DFT results

Crystal & Symmetry & Functional & Result \\
\hline
I6RbU & C2/m & r²SCAN+rVV10 shifted to the HSE06 gap & long-wavelength index of refraction 2.22; high-frequency dielectric constant 4.91; index of refraction at 589 nm 2.71; long-wavelength birefringence 0.042; birefringence value (Δn) at λ = 589 nm 0.544; direct absorption edge (α = 1 μm⁻¹) 1.80 eV \\
CaGe2LaPd4 & P-6m2 & DFT (r2SCAN) & spectral position of the reflectivity minimum 410 nm; dip reflectance 33 % \\
Cs2GaBr5 & I4mm & r²SCAN + SOC & energy separation of the spin-split valence bands 0.00 meV; valence-band spin-splitting strength αv 0.06 eV Å; conduction-electron spin splitting 0.00 meV \\
Mn2NbGa & Fm-3m & DFT (r2SCAN) & manganese 3d density of states at the Fermi energy per eV per manganese atom 0.59; niobium 4d density of states at the Fermi energy per eV per niobium atom 0.65; gallium 4s density of states at the Fermi energy per eV per gallium atom 0.019; gallium 4p density of states at the Fermi energy per eV per gallium atom 0.25 \\
C8H12N8O5 & P-1 & r²SCAN+rVV10 & electron effective mass me* at 9° to [11−1] 5.3 m_0; electron effective mass me* at 24° to [111] 8.2 m_0; electron effective mass at 26° from the normal to the ac plane 17 m_0 \\
AgSn2Sr3 & Pnma & DFT (r2SCAN) & cell volume per atom 34.4 Å³/atom \\
MoW14Zr & Cmmm & DFT (r2SCAN) & imaginary dielectric function ε2 (interband only) at 0.5 eV 49; imaginary dielectric function ε2 (interband only) at 0.75 eV 29; imaginary dielectric function ε2 (interband only) at 1 eV 29; imaginary dielectric function ε2 (interband only) at 1.25 eV 33; imaginary dielectric function ε2 (interband only) at 1.5 eV 32; imaginary dielectric function ε2 (interband only) at 2 eV 25 \\
Mg3O4Zn & Cm & DFT (r2SCAN) & hole effective mass along [010] 1.6 m_0; hole effective mass at 11 degrees from the direction perpendicular to the bc plane 3.1 m_0; m* of holes at 11° from the c-axis 7.4 m_0 \\
CrPd6Ga & P4/mmm & DFT (r2SCAN) & heat of formation -0.30 eV per atom \\
Al3CuGe2La3 & P-62m & DFT (r2SCAN) & C11 80.9 GPa; C12 64.8 GPa; C13 55.8 GPa; C33 143 GPa; C44 71.0 GPa \\
Al4BaGa2 & Cmmm & DFT (r2SCAN) & Ga quadrupolar coupling magnitude 20.9 MHz; max. NQR freq. (Ga) 10.4 MHz \\
YMgPd5Si2 & P4/mmm & DFT (r2SCAN) & electric field gradient (EFG) Vzz at yttrium nuclei -0.63 ×10²¹ V/m²; electric field gradient asymmetry η at the yttrium nucleus 0.00; electric field gradient (EFG) Vzz at magnesium nuclei -0.92 ×10²¹ V/m²; electric field gradient asymmetry η at the magnesium nucleus 0.00; Mg quadrupolar coupling magnitude 4.41 MHz; max. NQR freq. (Mg) 1.32 MHz \\
FeO6Sc2Sn & P1 & r²SCAN+U & B/G 2.61; longitudinal wave speed cL 7.26 km/s; transverse elastic wave velocity vt 3.66 km/s; average speed of sound 4.10 km/s; θ_Debye 537 K; minimal lattice thermal conductivity (k_min) 1.6 W/(m·K) \\
CaYIrGa & Amm2 & DFT (r2SCAN) & average Ca Bader charge 1.33 e; average Y Bader charge 1.61 e; average Ir Bader charge -2.15 e; average Ga Bader charge -0.79 e \\
Cu8NiZn3 & Pm & DFT (r2SCAN) & C11 182 GPa; C12 133 GPa; C13 139 GPa; C22 242 GPa; C23 76.6 GPa; C33 242 GPa \\
C22H15ClN2 & P-1 & r²SCAN+rVV10 & average C Bader charge 0.09 e; average H Bader charge 0.07 e; average N Bader charge -1.33 e; average Cl Bader charge -0.26 e \\
Ga2La6Pt & P-62m & DFT (r2SCAN) & electronic density of states N(EF) with SO coupling 0.65 per eV per atom \\
N6NbTh3 & Cmc2_1 & DFT (r2SCAN) & magnetic moment per atom 0.10 μB per atom \\
GdMn2O5Ra & P4/mmm & r²SCAN+U & heat of formation -2.76 eV per atom \\
Ca2N3Np & C2/m & hybrid DFT (HSE06) & calculated minimum direct band gap 1.90 eV \\
Na3PuS6Y2 & C2/m & DFT (r2SCAN) & hole eff. mass (11° from [10−1]) 44 m_0 \\
MgCo4P12O36 & P1 & r²SCAN+U & number of 3d electrons per cobalt atom in filled states 6.9; centroid of the occupied Co 3d PDOS (E_VBM = 0) -4.26 eV; number of 3p electrons per phosphorus atom in filled states 1.0; centroid of the occupied P 3p PDOS (E_VBM = 0) -6.75 eV; number of 2p electrons per oxygen atom in filled states 4.9; centroid of the occupied O 2p PDOS (E_VBM = 0) -4.28 eV \\
Bi2CuNbO6 & P21/c & hybrid DFT (HSE06) & calculated electronic band gap 2.49 eV \\
Cu3Se4 & C2/m & DFT (r2SCAN) & reflectivity for light of wavelength 450 nm 34 %; reflectivity for light of wavelength 550 nm 51 %; reflectivity for light of wavelength 633 nm 59 %; reflectivity for light of wavelength 650 nm 60 % \\